DFT results

ordered SrS0.25Se0.75 (space group R-3m), Bi substituting for S (Bi_S), 1 in 4 / PBE / total spin magnetic moment of the cell: 1 μB / maximum local spin moment: 0.325 μB
GaP, neutral vacancy on the P sublattice (V_P), 32-atom cell / PBE (remark: doubtful) / total spin magnetic moment of the cell: 0.330 μB / maximum local spin moment: 0.025 μB
MgCdZnO3 (space group Cm), neutral Cd vacancy (site 2 of 2), 36-atom cell / PBE / total spin magnetic moment of the cell: 1.999 μB / maximum local spin moment: 0.297 μB
2H-CuInO2, Pb substituting for In (Pb_In), 1 in 8 / PBE0 (remark: doubtful) / total spin magnetic moment of the cell: 0.500 μB / maximum local spin moment: 0.095 μB
ordered HfS1.5Se0.5 (space group P3m1), Nb substituting for Hf (Nb_Hf) (next to 6 S), under -1.5% of biaxial strain in the (0001) plane, 1 in 8 / r²SCAN+rVV10 (remark: doubtful: the moment doesn't fit the electron count, so bands are partly filled on this k-mesh) / total spin magnetic moment of the cell: 0.500 μB / maximum local spin moment: 0.329 μB
InGaZnO4 (space group R3m), N substituting for O (N_O) (next to 3 In and 1 Zn), 1 in 16 / PBE / total spin magnetic moment of the cell: 1 μB / maximum local spin moment: 0.427 μB
ordered ZnGa0.5Al1.5O4 (space group R-3m), In substituting for Zn (In_Zn), 1 in 4 / PBE+D3(BJ) (remark: doubtful) / total spin magnetic moment of the cell: 0.119 μB / maximum local spin moment: 0.093 μB
alpha-quartz GeO2, N substituting for O (N_O), 1 in 18 / PBEsol / total spin magnetic moment of the cell: 1 μB
SnSi5C6 (space group R3), neutral vacancy on the C sublattice (V_C) (site 3 of 4), 24-atom cell / PBE (remark: doubtful) / total spin magnetic moment of the cell: 0.125 μB / maximum local spin moment: 0.041 μB
ordered BaZr0.5Ti0.5O3 (space group Amm2), Ta substituting for Ti (Ta_Ti), 1 in 4 / RPBE (remark: doubtful: the moment doesn't fit the electron count, so bands are partly filled on this k-mesh) / total spin magnetic moment of the cell: 0.630 μB / maximum local spin moment: 0.184 μB
Ga2AlN3 (space group P6_3mc), Pb substituting for Ga (Pb_Ga) (site 1 of 2), 1 in 12 / PBE / total spin magnetic moment of the cell: 0.931 μB / maximum local spin moment: 0.175 μB
ZrO2 (space group Pca2_1), N substituting for O (N_O) (3-fold site), 12.5% N / LDA / total spin magnetic moment of the cell: 1 μB / maximum local spin moment: 0.587 μB
Si5P6O25 (space group R-3), neutral vacancy on the Si sublattice (V_Si) (site 3 of 3), 36-atom cell / PBE / total spin magnetic moment of the cell: 4 μB / maximum local spin moment: 0.541 μB
YSc4N5 (space group C2/m), C substituting for N (next to 6 Sc), 1 in 15 / PBE (remark: doubtful) / total spin magnetic moment of the cell: 0.103 μB / maximum local spin moment: 0.032 μB
ordered PbZr0.5Ti0.5O3 (space group Pmm2), neutral antisite Ti on the Pb sublattice (Ti_Pb), 30-atom cell / r2SCAN / total spin magnetic moment of the cell: 2 μB / maximum local spin moment: 0.761 μB
SrSnF4 (space group R-3m), S substituting for F (next to 3 Sn and 1 Sr), 1 in 16 / PBEsol / total spin magnetic moment of the cell: 1 μB / maximum local spin moment: 0.266 μB
GaAs, neutral vacancy on the As sublattice (V_As), 32-atom cell / PBEsol (remark: doubtful) / total spin magnetic moment of the cell: 0.333 μB / maximum local spin moment: 0.035 μB
ordered Sn0.5Si0.5O2 (space group Pc), neutral vacancy on the Sn sublattice (V_Sn), 24-atom cell / r2SCAN / total spin magnetic moment of the cell: 2 μB / maximum local spin moment: 0.499 μB
layered LiCoO2 (space group R-3m), Pb substituting for Co, 1 in 7 / RPBE / total spin magnetic moment of the cell: 0.999 μB / maximum local spin moment: 0.152 μB
WMoSe4 (space group P-6m2), neutral Se-on-W antisite, 24-atom cell / PBE+D3(BJ) (remark: doubtful) / total spin magnetic moment of the cell: 0.118 μB / maximum local spin moment: 0.050 μB
ScAgP2S6 (space group P-31c), Ca substituting for Sc (Ca_Sc), 1 in 4 / PBEsol (remark: doubtful) / total spin magnetic moment of the cell: 1 μB
Ge2Si (space group P3m1), In substituting for Ge (In_Ge) (site 6 of 8), 12.5% In / HSE06 (remark: doubtful) / total spin magnetic moment of the cell: 0.000 μB / maximum local spin moment: 0.000 μB
Zn2Sn3O8 (space group P6_3mc), P substituting for O (P_O) (next to 3 Sn), 1 in 16 / LDA / total spin magnetic moment of the cell: 0.934 μB / maximum local spin moment: 0.465 μB
Rb3NbO8 (space group I-42m), N substituting for O (site 1 of 2), 1 in 16 / PBEsol / total spin magnetic moment of the cell: 1 μB / maximum local spin moment: 0.444 μB